Within r²SCAN molecular dynamics, one impact of a neutral 5 eV H atom on amorphous SiO<sub>2</sub> with 4.1 nm⁻² Si-CH<sub>3</sub> (incident normal to the surface, aimed at a point 0.1 Å from the highest Si atom, on a line 1.28 Å from H 1.7 Å above the top and 1.40 Å from C 0.8 Å above the top, slab at 0 K, depths below the host's highest atom, with negative values above it) (remark: one trajectory, not a mean; a learned potential made the glass) is found to have a slab kinetic energy at 0.3 fs of 0.00 eV, a slab kinetic energy at 2.3 fs of 0.00 eV, a slab kinetic energy at 4.4 fs of 0.00 eV, a slab kinetic energy at 6.4 fs of 0.00 eV, a slab kinetic energy at 8.5 fs of 0.01 eV and a slab kinetic energy at 10.7 fs of 0.07 eV.
Within r²SCAN+rVV10//rev-vdW-DF2, Ni(dmap) adsorbed on Al-terminated NiAl(100) (dmap: 1-dimethylamino-2-propoxide) (remark: the same calculation in rev-vdW-DF2 missed its lab check) is found to have an energy of formation from Ni(s), CH<sub>4</sub>(g), H<sub>2</sub>O(g), NH<sub>3</sub>(g) and H<sub>2</sub>(g) of 1.95 eV.